Calculated properties

Within GGA-PBEsol, a neutral Mg vacancy in MgFeF4 (Cmmm) (24-atom cell) is found to have an average displacement of first-nearest-neighbor atoms away from the defect site of 0.209 Å and a maximum host-atom displacement of 0.228 Å.
the (100) YSc$_5$N$_6$ surface (C2/m) (6.9 Å thick) was studied in r²SCAN, where its calculated band gap E$_g$ equals 0.6 eV.
Within AM05, B31 nickel monosilicide is found to have an electronic DOS in a window of about ±0.4 eV centered on the Fermi energy of 0.290 states/eV per atom.
InGa2Sb3 (I-4m2) was studied in GGA-PBEsol, where its bulk modulus equals 48 GPa.
the (10$\bar{1}$1) β-quartz-type beryllium fluoride surface (10.0 Å thick) was studied in GGA-PBEsol, where its E$_{vac}$ − E$_{CBM}$ equals 2.7 eV.
Within rev-vdW-DF2, ordered PtTe$_{0.25}$S$_{0.25}$Se$_{1.5}$ (Pm) (remark: doubtful: it includes the strain energy of another functional's geometry) is found to have a mixing energy relative to Pt$_2$SSe$_3$ and Pt$_2$TeSe$_3$ in the P2/m structure of 4.645 meV per atom.
the (110) zinc oxide surface (F$\bar{4}$3m) (9.7 Å thick) was studied in GGA-PBEsol, where its ionization potential (IP) equals 6.0 eV. Experiment gives ZnO (P63mc) an ionisation energy of 7.47 eV.
Ba$_2$PtAuAs$_2$ (P$\bar{6}$m2) was studied in PET-MAD-S 1.6 (machine-learned potential), where its elastic stiffness constant C$_{44}$ equals 28.00 GPa, its ν (Hill average) equals 0.282, its polycrystalline longitudinal elastic wave velocity v$_l$ equals 3.408 km/s, its S-wave velocity of the polycrystalline material equals 1.877 km/s and its θ$_D$^el equals 208.3 K.